Computed values

Crystal  Case  Theory  Remark  Nuclear quadrupole coupling constant C_Q of ¹⁷O [MHz]
amorphous InGaZnO4 cooled from the melt at 270 K/ps  O atom (bonded to 1 Ga and 3 Zn; 3.56 Å from the defect) at interstitial H (charge +1; as a hydroxyl; nearest metals In at 2.7 Å, Zn at 2.8 Å, In at 2.8 Å, In at 3.1 Å and In at 3.1 Å)  LAK on r2SCAN geometries  such values missed their lab check; a learned potential made the glass; includes a lasting rearrangement of the glass; the sign means little, as η is near 1  2.19